First-principles data

crystal & space group & system & method & remark & result \\
\hline
CoNi5Si3 & Amm2 & - & DFT (r2SCAN) & - & energy of formation -0.48 eV/atom \\
InN3Zn3 & Pmn21 & - & DFT (r2SCAN) & - & net moment 0.00 μB/atom \\
B2BeO4 & R-3 & - & DFT (PBEsol) & - & density 3.16 g/cm³; energy above competing phases -44 meV/atom \\
Mg2O5Sc2 & P63/mmc & - & DFT (r2SCAN) & - & energy of formation -3.33 eV/atom \\
Cr3Sn4Ti8V & P-43m & - & DFT (r2SCAN) & - & energy of formation -0.28 eV/atom \\
cubic Na3PSe4 & I-43m & - & DFT (r2SCAN) & - & volume 24.3 Å³/atom \\
CsMn2P2 & I4/mmm & - & DFT (r2SCAN) & - & net moment 0.00 μB/atom \\
K2NbSe3 & P63/mcm & - & r2SCAN+rVV10 & the magnetic order is undecided & largest atomic moment 0.83 μB; magnetisation 0.07 T; size of the spin polarisation at Fermi level 100 %; lead of parallel spins over the best other order 7 meV per magnetic atom \\
Na2Cd2ZrO5 & P-1 & - & hybrid DFT (HSE06) & - & theoretical band gap 3.30 eV \\
CrMn2NiTiZr & Cm & - & DFT (r2SCAN) & - & largest atomic moment 3.04 μB; magnetisation 0.25 T; size of the spin polarisation at Fermi level 17 % \\
SmFeCo3B & P6/mmm & - & DFT (r2SCAN) & - & density 8.49 g/cm³; energy above competing phases 83 meV/atom; states at Fermi level 0.75 per eV per atom \\
HfMgSe3 & R-3 & (0001) surface & r2SCAN+rVV10 & - & surface energy 0.20 J/m2 \\
AlAs2Ti & P63/mmc & - & r2SCAN+rVV10 & - & theoretical band gap 0.00 eV \\
NiCuSi2 & Pmmm & - & DFT (r2SCAN) & - & volume 12.6 Å³/atom \\
GeMnTi6 & P21/m & - & DFT (r2SCAN) & - & volume 16.4 Å³/atom \\
Co2NbW & Fm-3m & - & DFT (r2SCAN) & - & largest atomic moment 1.76 μB; magnetisation 0.89 T; size of the spin polarisation at Fermi level 50 %; lead of parallel spins over the best other order 61 meV per magnetic atom \\